Calculated properties

Calculations on orthorhombic CoAgSiGe (space group No. 26) with PBEsol yield a mean nearest-neighbour (NN) distance of germanium for a coordination number of 2 of 2.355 Å.

Calculations on the (100) orthorhombic GaAlN2 surface (space group No. 31) (6.3 Å thick layer) with PBE yield a γ_surf of 1.91 J m⁻².